Computed values

At the B3LYP-D4/C-PCM level, the first intermediate in the cleavage of the Sc–N bond of the ScN cluster model Sc(OH)2(H2O)-NHSc(OH)2(H2O) by HF2⁻ in water (3 further explicit waters, etchant at 1 mol/L, a path on which the metal first binds the new group; at this point: with the bond whole and a new group other than water on the metal) shows a Sc-N distance (bond to the leaving group) of 2.284 Å, a Sc-F distance (new bond) of 1.979 Å and an angle between the new bond and the bond to the leaving group of 176 degrees.